Computed values

Q: What does HSE06 + transition-state theory with r²SCAN prefactors give for interstitial H in amorphous In-Ga-Mg oxide (In:Ga:Mg = 1:1:1) (154-atom sample no. 6) (remark: a learned potential made the glass; the activation energy is too high, to judge by measurements on In-Ga-Zn oxides)?
A: The log D (base 10, D in cm²/s) for the +1 charge state at 100 °C is -17.8, the log D (base 10, D in cm²/s) for the +1 charge state at 200 °C is -14.3, the log D (base 10, D in cm²/s) for the +1 charge state at 300 °C is -12.0 and the log D (base 10, D in cm²/s) for the +1 charge state at 400 °C is -10.4.

Task: estimate the HSE06 + transition-state theory with r²SCAN prefactors result for a-Ga-Zn-O (Ga:Zn = 1:2) containing an H_i defect (structure 5, 156 atoms per cell) (remark: a learned potential made the glass; the activation energy is too high, to judge by measurements).
Answer: log D (base 10, D in cm²/s) for the +1 charge state at 100 °C -19.7, log D (base 10, D in cm²/s) for the +1 charge state at 200 °C -15.9 and log D (base 10, D in cm²/s) for the +1 charge state at 300 °C -13.4

Q: What does DD-PBE0 + transition-state theory with r²SCAN prefactors give for H_i defect in amorphous In-Sn-Zn oxide, cation ratio In:Sn:Zn = 3:1:2 (averaged over samples) (remark: a learned potential made the glass; the activation energy is too high, to judge by measurements on In-Ga-Zn oxides)?
A: The log₁₀ D_eff (cm² s⁻¹) at 100 °C, accounting for trapping in charge state -1, with the Fermi level at the conduction-band minimum is -16.7, the log₁₀ D_eff (cm² s⁻¹) at 200 °C, accounting for trapping in charge state -1, with the Fermi level at the conduction-band minimum is -13.6, the log₁₀ D_eff (cm² s⁻¹) at 300 °C, accounting for trapping in charge state -1, with the Fermi level at the conduction-band minimum is -11.6 and the log₁₀ D_eff (cm² s⁻¹) at 400 °C, accounting for trapping in charge state -1, with the Fermi level at the conduction-band minimum is -10.2.

Task: estimate the HISS + transition-state theory with r²SCAN prefactors result for a-In-W-O (In:W = 5:1) containing an H_i defect (structure 1, 165 atoms per cell) (remark: a learned potential made the glass; the activation energy is too high, to judge by measurements on In-Ga-Zn oxides).
Answer: log D (base 10, D in cm²/s) for the +1 charge state at 100 °C -19.7, log D (base 10, D in cm²/s) for the +1 charge state at 200 °C -15.9, log D (base 10, D in cm²/s) for the +1 charge state at 300 °C -13.5 and log D (base 10, D in cm²/s) for the +1 charge state at 400 °C -11.7

Task: estimate the DD-PBE0 + transition-state theory with r²SCAN prefactors result for H_i defect in amorphous In-Ga-Zn oxide, cation ratio In:Ga:Zn = 1:1:2 (structure 8, 162 atoms per cell) (remark: a learned potential made the glass; the activation energy is too high, to judge by measurements).
Answer: log D (base 10, D in cm²/s) for the +1 charge state at 100 °C -15.7, log D (base 10, D in cm²/s) for the +1 charge state at 200 °C -12.7, log D (base 10, D in cm²/s) for the +1 charge state at 300 °C -10.8 and log D (base 10, D in cm²/s) for the +1 charge state at 400 °C -9.5

Q: What does DD-PBE0 + transition-state theory with r²SCAN prefactors give for interstitial H in amorphous In-Sn-Zn oxide (In:Sn:Zn = 1:1:1) (mean over samples) (remark: a learned potential made the glass; the activation energy is too high, to judge by measurements on In-Ga-Zn oxides)?
A: The log D (base 10, D in cm²/s) for the +1 charge state at 100 °C is -19.5, the log D (base 10, D in cm²/s) for the +1 charge state at 200 °C is -15.7, the log D (base 10, D in cm²/s) for the +1 charge state at 300 °C is -13.3 and the log D (base 10, D in cm²/s) for the +1 charge state at 400 °C is -11.5.

Task: estimate the HSE06 (relaxed in HSE06) + transition-state theory with r²SCAN prefactors result for interstitial H in amorphous In-Sn oxide (In:Sn = 5:1) (155-atom sample no. 2) (remark: a learned potential made the glass; the activation energy is too high, to judge by measurements on In-Ga-Zn oxides).
Answer: log D (base 10, D in cm²/s) for the +1 charge state at 100 °C -20.6, log D (base 10, D in cm²/s) for the +1 charge state at 200 °C -16.6, log D (base 10, D in cm²/s) for the +1 charge state at 300 °C -14.1 and log D (base 10, D in cm²/s) for the +1 charge state at 400 °C -12.3

Q: What does HISS + transition-state theory with r²SCAN prefactors give for vacant O site in amorphous In–Ga–Zn oxide (In:Ga:Zn = 1:3:6) (structure 3, 154 atoms per cell) (remark: a learned potential made the glass; not checked against measurements)?
A: The log D (base 10, D in cm²/s) for the +2 charge state at 100 °C is -24.3, the log D (base 10, D in cm²/s) for the +2 charge state at 200 °C is -19.2 and the log D (base 10, D in cm²/s) for the +2 charge state at 300 °C is -16.0.

Q: What does DD-PBE0 + transition-state theory with r²SCAN prefactors give for H_i defect in amorphous In-W-Zn oxide, cation ratio In:W:Zn = 3:1:2 (structure 5, 155 atoms per cell) (remark: a learned potential made the glass; the activation energy is too high, to judge by measurements on In-Ga-Zn oxides)?
A: The log₁₀ D_eff (cm² s⁻¹) at 100 °C, accounting for trapping in charge state -1, with the Fermi level at the conduction-band minimum is -38.2, the log₁₀ D_eff (cm² s⁻¹) at 200 °C, accounting for trapping in charge state -1, with the Fermi level at the conduction-band minimum is -30.4, the log₁₀ D_eff (cm² s⁻¹) at 300 °C, accounting for trapping in charge state -1, with the Fermi level at the conduction-band minimum is -25.3 and the log₁₀ D_eff (cm² s⁻¹) at 400 °C, accounting for trapping in charge state -1, with the Fermi level at the conduction-band minimum is -21.7.

Q: What does HSE06 + transition-state theory with r²SCAN prefactors give for interstitial H in amorphous InGaZnO4 (cooled at 3 K/ps) (168-atom sample no. 1) (remark: a learned potential made the glass; the activation energy is too high, to judge by measurements; corrected for the glass's own relaxation)?
A: The log D (base 10, D in cm²/s) for the +1 charge state at 100 °C is -18.7, the log D (base 10, D in cm²/s) for the +1 charge state at 200 °C is -14.8 and the log D (base 10, D in cm²/s) for the +1 charge state at 300 °C is -12.3.

Task: estimate the r²SCAN + transition-state theory result for H_i defect in amorphous In-Ga-Zn oxide, cation ratio In:Ga:Zn = 3:1:1 (structure 6, 168 atoms per cell) (remark: a learned potential made the glass; the activation energy is too high, to judge by measurements).
Answer: log D (base 10, D in cm²/s) for the +1 charge state at 100 °C -20.6, log D (base 10, D in cm²/s) for the +1 charge state at 200 °C -16.8, log D (base 10, D in cm²/s) for the +1 charge state at 300 °C -14.3 and log D (base 10, D in cm²/s) for the +1 charge state at 400 °C -12.5

Task: estimate the HISS + transition-state theory with r²SCAN prefactors result for O vacancy in amorphous In–Zn–O with a cation ratio In:Zn of 1:2 (averaged over samples) (remark: a learned potential made the glass; not checked against measurements).
Answer: log₁₀ D_eff (cm² s⁻¹) at 100 °C, accounting for trapping in charge state 0, with the Fermi level at the conduction-band minimum -19.9